Formula, Symmetry, System, Functional, Electron band mass [m₀]
Sn3GeO8, Pmmm, shear strain of +2.25% between the [001] and [010] directions, mBJ, 0.24